Simulation summary

Q: What does MS-B86bl give for the neutral H interstitial (H_{i}) in Cs2LiPO4 (space group Cmc21) (32-atom simulation cell, with respect to the elemental phases) (remark: doubtful: it includes the strain energy of another functional's geometry)?
A: The formation enthalpy is 3.73 eV.